Calculations on In$_{4}$SSe$_{5}$ [C2/m] with r2SCAN meta-GGA yield an a of 17.00 Å, a lattice parameter b of 3.932 Å, a c of 8.009 Å, a crystallographic density D$_{x}$ of 5.724 g/cc, an average nearest-neighbour interatomic distance of 2.684 Å and a β (conventional cell) of 106.2 °.